Calculated properties

When Zn7S5Se2 (space group I-4m2) is calculated with GGA-PBEsol, the conduction-band effective mass is 0.14 m₀.
We ran GGA-PBE on orthorhombic LaNi3In6 (space group Pmmn) and found that its highest spin moment of any atom is 0.000 Bohr magnetons.
We ran LAK on tetragonal ScZnTlC2 (space group P-4m2) (external pressure of 15 GPa) and found that its calculated energy band gap is 0.00 eV.
We ran r²SCAN on orthorhombic Mn4O3F5 (space group Imm2) and found that its highest spin moment of any atom is 4.220 Bohr magnetons.
We ran PET-OMat-S (machine-learned potential) on rhombohedral ScGaO3 (space group R3c) (-2% [0001] uniaxial strain) and found that its V/N is 10.9 A^3/atom.
We ran GGA-PBE on TiTa2IrCo8 (space group Cm) (-2% biaxial strain in the (001) plane) and found that its length of lattice vector a is 8.763 Å, its b-axis lattice constant is 5.093 Å, its cell length c is 6.385 Å, its ρ is 12.51 g/cm^3, its nearest-neighbor distance averaged over all atoms is 2.511 Å and its shortest bond length from Ta to its first coordination sphere is 2.507 Å.
When orthorhombic SiO2 (silica) (space group Ima2) ((001)-plane biaxial strain: -1.6%) is calculated with WC, the calculated energy band gap is 5.81 eV. Experimentally, unstrained SiO2 (phase not stated) has a band gap of 9.0 eV (indirect).
We ran PET-OMat-S (machine-learned potential) on hexagonal CoAg2Cu (space group P-6m2) ((0001)-plane biaxial strain: +0.5%) and found that its V/N is 14.8 A^3/atom.